tetragonal AgAlS2(101)/cubic SrTiO3(110) heterojunction | r2SCAN+rVV10 with HSE06 band edges | E_v(AgAlS2) - E_v(SrTiO3) 1.14 eV | E_c(AgAlS2) - E_c(SrTiO3) 0.998 eV
trigonal Co2AlSi2(11-20)/cubic Na2S(110), lattice match 3 | r2SCAN+rVV10 (remark: this method failed a lab check: work of separation) | interface separation energy 0.987 J m-2
CuPd(110) in contact with corundum-type Al2O3(01−12) | r2SCAN+rVV10 | interface distance d_int 2.11 angstrom
fcc Pd(100)/defect chalcopyrite ZnIn2Te4(100) | r2SCAN+rVV10 (remark: this method failed a lab check: work of separation) | interface separation energy 2.30 J m-2
fcc Au(111)/monoclinic NiPS3(001) | r2SCAN+rVV10 | smallest cross-interface atomic separation 2.97 angstrom | interface dipole (ID) 0.377 eV
body-centered cubic vanadium metal(100) | DFT (r2SCAN) | surface energy σ 2.60 J m-2 [observed: V (bcc, Im-3m): mean surface energy = 2.5 J/m²]
P63/mmc Mg(0001) on P63/mcm Sc5Ge3(0001) | r2SCAN+rVV10 | interface separation energy 1.64 J m-2 | smallest cross-interface atomic separation 2.87 angstrom | ΔΦ (Mg relative to Sc5Ge3) 1.43 eV
η′-Cu6Sn5(001)/tetragonal HgCdTe2(100) [zincblende (110)] | r2SCAN+rVV10 (remark: this method failed a lab check: work of separation) | interface separation energy 0.811 J m-2